At the harmonic transition-state theory on r2SCAN+rVV10//rev-vdW-DF2 level, AlFI* → AlI* + F* on Al/Rh-terminated RhAl(110) (remark: the same calculation in rev-vdW-DF2 missed its lab check on barriers; a pose with a barely broken bond is lower) shows a log10(kf/s⁻¹) at 200 °C of 0.8, a log10(kf/s⁻¹) at 300 °C of 2.9 and a log10(kf/s⁻¹) at 400 °C of 4.3.